compound, space group, case, theory, remark, result
β-Si3N4(10-10) with surface group densities of 4.5 nm⁻² for NH2 and 4.5 nm⁻² for NH, -, "etch step (*N)2SiF2 + HCl(g) → (*N)SiClF2 + *NH (HCl breaking the Si-N back bond; once the site has reacted with 1 HF), in-plane cell area of 1.32 nm²", r²SCAN+rVV10, not checked against measurements; other bonds change too, E(product) − E(separated reactants) at the best site found -0.67 eV
amorphous Ga2O3, -, "H atom (neighbours Ga at 1.77 Å (which has 4 O), Ga at 1.77 Å (4 O); nearest O at 2.48 and 2.53 Å) at an O vacancy holding two H (charge +2; as one H on metal and a hydroxyl; the missing O was bonded to 3 Ga; nearest metals Ga at 1.8 Å, Ga at 1.8 Å, Ga at 2.3 Å, Ga at 2.9 Å and Ga at 3.3 Å)", HSE06 on r²SCAN geometries, "such values missed their lab check, which had only other elements; a learned potential made the glass", ²H C_Q 0.067 MHz; asymmetry parameter η of the electric field gradient tensor 0.38
aqueous [Cr(NH3)(H2O)5]²⁺, -, "octahedral, quintet", ωB97M-V/SMD//B3LYP-D4 with no outer waters, -, HOMO energy -8.032 eV; LUMO level (possibly a diffuse orbital) 0.316 eV; Gibbs energy of solvation in a continuum solvent -863.4 kJ/mol; dipole moment relative to the centre of mass 3.48 D
Al(CH3)2(iPr-amd) adsorbed on Al-terminated NiAl(100), -, "iPr-amd: N,N'-diisopropylacetamidinate", RPBE//rev-vdW-DF2, "the same calculation in rev-vdW-DF2 missed its lab check; some starts fell apart, so it may be short-lived", "Ead (negative = bound) 0.32 eV; formation energy taking Al(s), CH4(g), NH3(g) and H2(g) as the reference states 8.92 eV"
"bare Si(100), with buckled dimers (p(2×2))", -, "C atom (in C12H29N3Ta; bonded to 3 H and C; 4.4 Å above the adsorbate-free surface's top heavy atom; one of 5 alike) of reacted Ta(NtBu)(NEt2)3 (split into C12H29N3Ta (on Si) and C4H10N (on Si)), coverage 0.42 per nm²", HSE06 ΔSCF on r²SCAN+rVV10 geometries, "its lab check passed, but had no case like this; other products may be lower", "EB(C 1s) (adsorbate-free surface E_vac = 0, calibrated to one experimental line) 290.68 eV"
m-zirconium oxide, -, "Sr on the Zr site paired with C on the O site, charge +2, at a 3-fold site of O, C1 symmetry, local vibrational mode: the 2nd highest of 3, an asymmetric O-C-O stretch", r²SCAN, "its lab check passed, but had no case like this; the structure may be metastable in r2SCAN", harmonic vibrational frequency 1203 1/cm; harmonic frequency with ¹³C substituted for ¹²C at the defect C atom 1171 1/cm; harmonic wavenumber after ¹⁶O → ¹⁸O isotopic substitution of one oxygen atom 1.32 Å from the defect's carbon 1186 1/cm
reaction cyclo[CCCHCHCHCH]* → CCHCHCHCHC* on Mo/Si-terminated tetragonal MoSi2(110), -, -, rev-vdW-DF2, not checked against measurements, ΔrE for separately adsorbed species -0.11 eV
substitutional W on the Cu sublattice at the (211) twin boundary in θ-CuAl2, -, solute coverage of one atom per 0.74 nm², RPBE, not checked against measurements, "minimum segregation energy over all sites, relative to a substitutional site in bulk CuAl2 (negative if bound) -0.58 eV"
initially adsorbate-free hexagonal La2O3(0001) bearing 5.8 adsorbed HBr per nm², -, "removal of one surface atom as H2O(g), cell area 1.20 nm²", RPBE//r²SCAN+rVV10, "not checked against measurements; a rebuilt layer, which a real surface needn't reach; an upper bound", "removal energy at the easiest site found, with any ligands taken from the surface 0.12 eV"
AlN(10-10) surface with each top-layer Al capped by one NH2 and each top-layer N by one H, -, "band of the wag of NH2 bonded to Al (mixed with the rock of NH2 bonded to Al; the higher in wavenumber of 2 such; one mode per cell) at the reacting site before the step N-H* + N-Hf(NH2)3* → (N)2Hf(NH2)2* + NH3 (earlier: HfCl4 binds at N-H and loses Cl as HCl, then NH3 replaces the grafted group's Cl with NH2, releasing HCl (three times)), simulation cell of 0.9 nm²", rev-vdW-DF2, not checked against measurements, out-of-plane IR intensity per cell 3.7 km/mol
amorphous In-Ga-Zn oxide (In:Ga:Zn = 10:1:1), -, "In atom (with a share of the trapped electrons; neighbours O at 2.13, 2.19, 2.30, 2.35 and 2.58 Å; nearest metal In at 3.20 Å; 2.01 Å from the defect) at an O vacancy (charge 0; the missing O was bonded to 4 In; nearest metals In at 1.8 Å, In at 2.0 Å, In at 2.4 Å, In at 2.7 Å and In at 3.9 Å)", r²SCAN, "such values missed their lab check, which had only other elements; a learned potential made the glass", QCC C_Q for In-115 142 MHz; asymmetry parameter η of the electric field gradient tensor 0.46
aluminium arsenide, "F-43m, #216", "Al-site B at the 90° As-core Shockley partial, Burgers vector 1/6⟨112⟩, line along ⟨110⟩, glide plane (111), core structure: glide set, with the double-period reconstruction, one defect per 16.1 Å of line", r²SCAN, this method missed its lab check in Si, "dislocation binding energy for a Fermi level 0.78 eV above the valence band maximum, positive if attractive 0.46 eV; dislocation binding energy for a Fermi level 1.18 eV above the valence band maximum, positive if attractive 0.97 eV"
polar Pca2₁ HfO2 containing Y on 12.5% of cation sites together with compensating O-site vacancies on 3.12% of O sites, -, "biaxially strained (+2%) (001) film, single Hf28Y4O62 SQS, coherent polarization reversal, O-crossing path through Pbcm (cation planes traversed)", DFT-LDA, not checked against measurements, "ΔEsw (switching barrier) 177.3 meV per formula unit; energy difference between the reversed and initial states at fixed dopant positions 20.0 meV per formula unit; spontaneous polarisation along c, taken as half the switched charge 69.1 μC/cm²"
corundum (aluminium oxide), -, "interstitial Fe atom, total spin moment of 2 μB in the +2 charge state and 3 μB in the +1 charge state, with a metastable structure in the +2 charge state", HSE, a lower electronic state was found, (2+/+) level relative to the valence band maximum 4.06 eV; (2+/+) level's depth below the conduction band minimum 4.05 eV
monoclinic hafnium dioxide, "P2_1/c, #14", "Sn on the Hf site paired with In on the Hf site, charge 0, spin 1/2, about C1 symmetry, nucleus: Hf with 7 O at 2.03 to 2.21 Å, 2.14 Å from the atom with the most spin", HSE, "a lower, rearranged state exists; the isotropic part lacks core polarization", ¹⁷⁷Hf HFC principal value Aii (lowest in magnitude) -17.4 MHz; intermediate-magnitude principal value of the ¹⁷⁷Hf hyperfine tensor -18.5 MHz; hafnium-177 hyperfine interaction tensor eigenvalue farthest from zero -20.3 MHz
reaction [Mg(C2H7O7P2)(H2O)4]⁺(aq) ⇌ [Mg(C2H6O7P2)(H2O)4](aq) + H⁺(aq), -, "ligand, in any protonation state: 1-hydroxyethane-1,1-diphosphonate", PBE0-D3(BJ)/SMD//B3LYP-D4 with no outer waters and a literature proton hydration energy, the same calculation in ωB97M-V/SMD missed its lab check; the method's mean absolute error on like measurements is 4.1 log units, "dissociation constant (pKa, 25 °C) 0.8"